DFT results

[DFT-LDA] Ti5In2 in C2/m, Ga substituting for In, 1 in 8: DOS within ~0.4 eV of EF = 1.174 states/eV per atom
[DFT-LDA] Mg₃YZn₃ in P6₃/m, hexagonal, (0001) facet, 4.5 Å thin film: calculated band-gap energy = 0.00 eV
[r²SCAN] TiNbVSn in F4̄3m, cubic (remark: doubtful): DOS within ~0.2 eV of EF = 0.165 states/eV per atom, average Fermi velocity = 2.323 10⁵ m/s, maximum local spin moment = 2.115 μB
[HSE] HfTi2N in Cmmm, Si substituting for Ti, 1 in 18: substitution energy = 1.93 eV
[r²SCAN] IrPt₄ in I4/m, tetragonal: cell parameter a = 6.208 Å, unit-cell edge length c = 3.921 Å, volumetric mass density = 21.38 g/cm3, mean NN distance = 2.760 Å, mean interatomic distance between iridium and its 12 nearest neighbouring atoms = 2.770 Å
[GGA-PBEsol] L21 Co₂MnGa, point defect Re_{Ga}, 25% Re doping: cell parameter a = 5.687 Å, mean dopant–neighbour distance over the 8 closest atoms = 2.435 Å, relative variation of the volume per atom = 2.729 %
[rVV10] HFeO2 in P1, Zn substituting for Fe (site 2 of 2), 1 in 16 (remark: doubtful: the cell isn't fully relaxed): net magnetic moment of the simulation cell (spin only) = 4 μB, maximum local spin moment = 3.570 μB
[HSE] CoNi₄Cu in P4/mmm, tetragonal, (101) facet, 9.6 Å thin film: calculated band-gap energy = 0.00 eV
[rev-vdW-DF2] MgRh₄Zn₂In in P4/mmm, tetragonal, point defect In_{Zn}⁰ (site 2 of 2), 32 atoms per supercell, pure elements as reference (remark: doubtful: it includes the strain energy of another functional's geometry): energy of formation = 0.16 eV
[r²SCAN] NbPd₂ in I4/mmm, tetragonal, (110) facet, 7.1 Å thin film: E_surf = 1.84 J/m^2
[r2SCAN+rVV10] Sr₂Pd₂Ag in P4/mbm, tetragonal, point defect In_{Pd}, 1 out of 12: DOS within ~0.4 eV of EF = 0.421 states/eV per atom
[r²SCAN] Sr₃Cu₄Al₂ in C2/m, monoclinic, (110) facet, 12.0 Å thin film: mean NN distance = 2.678 Å, film thickness t from the outermost nuclear positions = 11.33 Å, minimum interatomic distance = 2.378 Å